Simulation summary

HfZrO4 (space group Pc), Mg on Hf's site next to a vacancy of O, on the O site with 2 Hf + 2 Zr neighbours at a mean 2.19 Å, net spin 1 μB at charge -1 and 0 μB at charge -2, in a metastable form at charge -1 by HISS + one-dimensional multiphonon theory with HSE06 coupling (remark: depends on where the coupling is taken; such values missed their lab check badly, and real capture can be far faster) => direct multiphonon capture cross-section at 300 K (electron capture at charge -1) 1.2e-17 cm²
dissociation of adsorbed SiCl<sub>2</sub>SiCl<sub>3</sub> into adsorbed SiCl<sub>3</sub> and SiCl<sub>2</sub> on Ni/Si-terminated NiSi(010) (lattice parameters b < a < c) by rev-vdW-DF2 (remark: this method missed its lab check; the saddle has no imaginary mode on a rigid slab) => activation barrier from the adsorbed reactant 0.31 eV